| compound | space group | case | method | remark | result |
|---|---|---|---|---|---|
| Ti3Ga2 | P4/mbm | - | PET-OMAD-S (machine-learned potential) | - | lowest optical phonon at the zone centre (negative if imaginary) 127.0 cm⁻¹ |
| rhombohedral CuSiO3 | R3c | - | mBEEF | - | largest spin moment on one atom 0.649 μB |
| FeRuZn6 | Cmcm | +0.75% shear strain between [010] and [001] | PBEsol | - | net magnetic moment 0.00 μB per atom |
| monoclinic Y4SnBiS2 | P2/m | - | r2SCAN+SOC | - | density of states within about 0.2 eV of the Fermi level 0.326 states/eV per atom |
| tetragonal MgAs2O6 | P-42_1m | - | SCAN | - | hole mass (harmonic mean over directions) 2.319 m_e |
| double perovskite Ba2CdWO6 | - | - | HSE06 | - | theoretical smallest direct gap 4.764 eV |
| B20 PtAl | P213 | +1.5% uniaxial strain along [110] | MACE-MPA-0 (machine-learned potential) | - | energy relative to the unstrained cell 1.781 meV/atom; uniaxial stress, positive in tension 2.527 GPa |
| CaPdIn6 | P4/mmm | - | r2SCAN | - | density 6.835 g/cm³; mean distance to the nearest neighbour 2.873 Å; lattice constant a 4.583 Å; lattice constant c 9.665 Å; mean distance from the In site to its first shell of neighbours 3.035 Å |
| trigonal Ac2SiI2 | P-3m1 | +2% biaxial strain in the (0001) plane | rev-vdW-DF2 | - | lattice constant a 4.717 Å; lattice constant c 10.81 Å; density 5.869 g/cm³; mean distance to the nearest neighbour 3.293 Å; shortest distance from Ac to its first shell of neighbours 3.207 Å; longest distance from Ac to its first shell of neighbours 3.421 Å |
| triclinic Ag5PdAl | P1 | at 12 GPa | PBEsol | - | volume 14.8 Å³ per atom |
| orthorhombic Ta3MoSe8 | Imm2 | - | rev-vdW-DF2 | - | volume 21.7 Å³ per atom |
| Hf2NbSe2Te4 | P3m1 | - | r2SCAN+rVV10 | - | density of states within about 0.2 eV of the Fermi level 0.374 states/eV per atom |
| hexagonal Zr3PtNiAgAl3 | P-62c | - | LDA | doubtful: it includes the strain energy of another functional's geometry | energy relative to the P-6 order 5.886 meV/atom |
| rhombohedral TiCo3 | R-3m | - | PBEsol | - | formation energy -0.27 eV per atom |
| tetragonal Zr2Sn | P4/nmm | - | PBEsol | - | lowest optical phonon at the zone centre (negative if imaginary) 78.10 cm⁻¹ |
| rhombohedral ScInB2O6 | R-3 | - | HSE06 | - | formation energy -2.67 eV per atom |
| SrPdAl | P-62m | - | PET-OMat-S (machine-learned potential) | - | volume 22.8 Å³ per atom |
| HfCuSn | P63/mmc | - | PET-OMat-S (machine-learned potential) | - | shear modulus (Hill average) 52.45 GPa; Young's modulus (Hill average) 135.7 GPa; energy relative to the P63mc structure 21.53 meV/atom; Poisson's ratio (Hill average) 0.293; longitudinal speed of sound in a polycrystal 4.077 km/s; transverse speed of sound in a polycrystal 2.204 km/s |
| monoclinic Ta2Se3 | P2_1/m | -0.75% biaxial strain in the (100) plane | PET-OMAD-S (machine-learned potential) | - | volume 19.2 Å³ per atom |
| C34H28N4 | C2/m | - | r2SCAN+D3(BJ) | - | longest distance from N to its first shell of neighbours 1.154 Å |
| rhombohedral CaAuAl4Ge2 | R-3m | - | PET-OMat-S (machine-learned potential) | - | lowest optical phonon at the zone centre (negative if imaginary) 48.44 cm⁻¹ |
| hexagonal CS2 | P6_3/mmc | - | HSE06+D3(BJ) | - | theoretical band gap 0.00 eV |
| open-framework Si (Si24) | Cmcm | +0.8% uniaxial strain along [001] | PET-OMat-S (machine-learned potential) | - | energy relative to the unstrained cell 0.509 meV/atom; uniaxial stress, positive in tension 0.944 GPa |
| Cu2MoO4 | Fd-3m | - | LC-ωPBE | - | theoretical band gap 7.52 eV |
| rhombohedral Mg2La2Pt3 | R-3m | - | r2SCAN | - | density of states within about 0.2 eV of the Fermi level 0.516 states/eV per atom |
| α-CO | P2_13 | -1.2% uniaxial strain along [001] | r2SCAN+D4 | doubtful: the cell may not be fully relaxed | volume 20.3 Å³ per atom |
| tetragonal Pt4Co4Al | I4/mmm | - | PBEsol | - | formation energy -0.26 eV per atom |
| tetragonal CaB2Te4 | I4/m | - | MN15-L | - | hole mass (harmonic mean over directions) 0.583 m_e |
| monoclinic Sr4Ca2SnGeTe8 | C2/m | - | mBEEF | doubtful: it includes the strain energy of another functional's geometry | formation energy -1.41 eV per atom |
| RbBeAs | P63/mmc | on the lattice of RbBeP | r2SCAN | - | bulk modulus 58 GPa |
| tetragonal K2HgSnSe4 | I-42m | - | PBEsol | - | formation energy -0.72 eV per atom |
| tetragonal SrAuCuGe2 | I-4m2 | - | r2SCAN | - | volume 20.0 Å³ per atom |